Simulation summary

compound	case	theory	remark	surface reaction energy ΔE, each adsorbate in its own cell [eV]
reaction NH₃* + O* → NH₂* + OH* on Ru(0001) precovered with 5.9 O per nm²	1.02 nm² cell	rev-vdW-DF2	not checked against measurements	0.86